{"formula": "fluorinated wurtzite ZnO (10-10) surface with an F coverage of 11.9 nm⁻²", "case": "ligand transfer F* + GaCl3 → Cl* + GaFCl2, which hands Cl to a top Zn atom (originally bonded to 4 F and 1 O), 1.34 nm² cell", "xc": "r2SCAN+rVV10", "remark": "the surface is metastable, as it has a lower form", "Cl-Zn separation at the saddle point (bond formed in the reaction) [Å]": 2.13, "Ga-F separation at the saddle point (bond formed in the reaction) [Å]": 2.01, "gallium-chlorine distance in the transition-state geometry, for the bond that breaks [Å]": 3.03, "r‡(F-Zn), shorter of two cleaved bonds [Å]": 1.99, "F-Zn distance at the transition state, a bond that the reaction breaks, longer of two [Å]": 2.23, "lower bound on the imaginary-mode wavenumber of the transition state [cm^-1]": 43}
{"formula": "(110)-oriented ZnF2 surface", "case": "ligand transfer F* + SiHCl(CH3)2 → Cl* + SiHF(CH3)2, which hands Cl to a top Zn atom (originally bonded to 5 F), 1.65 nm² cell", "xc": "r2SCAN+rVV10", "Cl-Zn separation at the saddle point (bond formed in the reaction) [Å]": 2.31, "Si-F separation at the saddle point (bond formed in the reaction) [Å]": 2.05, "silicon-chlorine distance in the transition-state geometry, for the bond that breaks [Å]": 2.38, "lower bound on the imaginary-mode wavenumber of the transition state [cm^-1]": 167}